Simulation summary

Calculations on ordered TaW0.5Mo1.5 (space group P4/mmm) with PET-OMat-S (machine-learned potential) yield a G_VRH of 87.33 GPa, a Young's modulus (Voigt–Reuss–Hill average) of 233.7 GPa, an elastic modulus C11 of 397.5 GPa, an elastic modulus C12 of 163.4 GPa, an elastic modulus C13 of 162.1 GPa and an elastic modulus C33 of 391.2 GPa.
Calculations on ordered Rb1.5K0.5S (space group P-4m2) with PET-MAD-S 1.6 (machine-learned potential) yield a G_VRH of 8.02 GPa, a Young's modulus (Voigt–Reuss–Hill average) of 21.00 GPa, an elastic modulus C11 of 28.88 GPa, an elastic modulus C12 of 14.80 GPa, an elastic modulus C13 of 11.23 GPa and an elastic modulus C33 of 32.32 GPa.